We ran r²SCAN on TmFe2Si2 (space group I4/mmm) and found that its volume is 15 Å³/atom.